RPBE gives palladium monoantimonide in P6_3/mmc, #194 (from an initial WZ structure) a density of states within about 0.2 eV of the Fermi energy of 0.716 states/eV per atom and an E − E(P63/mmc) of 230.6 meV/atom.